First-principles data

DFT-r2SCAN gives a PbTi₂O₆(001) slab (space group C2/m) a surface energy per unit area of 1.03 J m-2. DFT-r2SCAN gives InAl₄N₅ (space group P2₁) a magnetic moment per atom of 0.00 Bohr magnetons per atom. an independent-particle absorption spectrum (r²SCAN+rVV10, shifted to HSE06's gap) gives LaDyO₂Cl₂ (space group P4/nmm) (gap: HSE06, wavelength: 420, thickness: 500) (remark: 4f levels left out) a computed absorption onset offset E_onset − Eg of 0.94 eV, an index of refraction at 420 nm of 2.04 and a birefringence (λ = 420 nm) of 0.030. r²SCAN+rVV10 predicts that RbKSn2 (space group I41/acd) has a theoretical density of 3.83 g/cm³, a ΔE vs. competing phases of 1 meV/atom and a cohesive energy per atom of 2.55 eV atom⁻¹. DFT-r2SCAN predicts that MnAlSi2 (space group P4/nmm) (no spin) has an average volume per atom of 13.5 Å³/atom. DFT-r2SCAN gives CeCo₂Si₂ (space group I4/mmm) an enthalpy of formation of -0.70 eV atom⁻¹. DFT-HSE06 gives Ba₃H₂Si₂O₆ (space group R-3m) a computed direct gap Eg^dir of 5.92 eV. DFT-r2SCAN predicts that RbKHf₆Ti₉C₁₂O₆ (space group P-31m) has a theoretical density of 7.22 g/cm³, a ΔE vs. competing phases of 37 meV/atom, a cohesive energy per atom of 7.08 eV atom⁻¹ and an electronic density of states at the Fermi level N(EF) of 0.09 per eV per atom.